When sphalerite-type Al0.75Sc0.25N with Zr occupying 18.8% of the cation sublattice and compensating vacancies occupying 6.25% of it (stress-free, one quasi-random Al24Sc12Zr9N48 cell) is calculated with r²SCAN+rVV10, the average QTAIM atomic charge of Al is 2.48 e, the average QTAIM atomic charge of Sc is 1.88 e, the average QTAIM atomic charge of Zr is 2.25 e and the average QTAIM atomic charge of N is -2.13 e.